[LDA] Ag3Cu8 in C2/m: calculated bandgap energy = 0.00 eV
[HSE06] Cr3Ge in Fm-3m, biaxial ε∥ = -1%, (111) plane: calculated bandgap energy = 0.00 eV; vs lab value: unstrained Cr3Ge (A15, Pm-3n): band gap = 0 eV (a metal, no gap)
[r2SCAN] Al8CoMo2Pt in R3, biaxial ε∥ = -4.5%, (10-10) plane: calculated bandgap energy = 0.00 eV
[evGW0@r2SCAN] C2F3N in Cmc21, pressurized to 3 GPa: calculated bandgap energy = 12.40 eV
[HSE06] Pb5SSe2Te2 in R-3m, 14% unlike-species pairs, R-3m ordering: calculated bandgap energy = 0.78 eV
[r2SCAN] Fe2S6Te in P42/mnm, pressurized to 20 GPa: calculated bandgap energy = 0.00 eV
[HSE06] Al2Ga3P2Sb3 in I-4m2, [110]–[001] shear strain: +1.5%: calculated bandgap energy = 0.95 eV
[HSE06@PBE] Hf3N8Si3 in C2, biaxial ε∥ = -0.5%, (001) plane: calculated bandgap energy = 3.00 eV
[PBEsol+SOC] CRhY in P42/mmc: calculated bandgap energy = 0.00 eV
[PBEsol] L10 titanium aluminide, ε_[110] = +0.75%, uniaxial: calculated bandgap energy = 0.00 eV; vs lab value: unstrained TiAl (phase not stated): band gap = 0 eV (metallic, no gap)
[r2SCAN+rVV10] Hf2Te6Ti in C2/m, biaxial ε∥ = +2%, (100) plane: calculated bandgap energy = 0.00 eV
[HSE06+D3] Xe (xenon) in P63/mmc, pressurized to 8 GPa: calculated bandgap energy = 7.46 eV; vs lab value: Xe (fcc, Fm-3m) at ambient pressure: band gap = 9.3 eV
[mBEEF] Sr3Pb3N2Bi2 in P-3m1, at 2 GPa (remark: doubtful: the gap is so narrow that the bands may be crossed or inverted): calculated bandgap energy = 0.11 eV
[r2SCAN] germanium-III, biaxial ε∥ = -1.5%, (100) plane: calculated bandgap energy = 0.75 eV
[LDA] Bi8Te3 in R-3m, -0.5% biaxial strain in the (0001) plane: calculated bandgap energy = 0.00 eV
[DD-r2SCANH+SOC] CSe2 (carbon diselenide) in Pbcn: calculated bandgap energy = 4.20 eV
[HSE03] Mo3Ta in Immm: calculated bandgap energy = 0.00 eV
[r2SCANh] CS14 in R-3m, at 2 GPa: calculated bandgap energy = 3.30 eV
[LDA (VWN)] AsSb2Te4 in R-3m: calculated bandgap energy = 0.00 eV
[PBE0] HfO14Y4Zr3 in R-3m, lattice parameters set to Y4HfTi3O14 values: calculated bandgap energy = 5.06 eV
[r2SCAN] BiBr6Cs2In in Fm-3m, biaxial ε∥ = +2%, (001) plane: calculated bandgap energy = 1.05 eV
[HSE06] CPbSiSn in Pmm2, lattice parameters set to GeSiCSn values: calculated bandgap energy = 0.00 eV
[r2SCAN] epsilon-Fe2N-type ditungsten carbide, ε_[0001] = -0.8%, uniaxial: calculated bandgap energy = 0.00 eV; vs lab value: unstrained W2C (orthorhombic, Pbcn): band gap = 0 eV (metallic, no gap)
[DSH] K3Nb2S11 in C2/c: calculated bandgap energy = 3.04 eV
[DD-RSH-CAM] CuMgRbTe2 in I-4m2, ε_[110] = +3%, uniaxial: calculated bandgap energy = 3.08 eV
[LDA] Al3Mn2Ni in P4/mmm: calculated bandgap energy = 0.00 eV
[optB88-vdW] Ge5O12Si in Cm, pressurized to 4.5 GPa: calculated bandgap energy = 3.49 eV
[HSE06] FPoTl3 in Pm-3m (remark: doubtful: so small a gap may close between the k-points): calculated bandgap energy = 0.06 eV
[M06-SX] As2In3La in P-3m1: calculated bandgap energy = 0.00 eV
[mTASK] Cd2F6Mg in P-31m: calculated bandgap energy = 6.45 eV
[HSE06+D3] C14H12Cl6Si2 in P-1, biaxial ε∥ = +1%, (001) plane: calculated bandgap energy = 5.23 eV
[SCAN] Zr2Ge in P4/nmm: calculated bandgap energy = 0.00 eV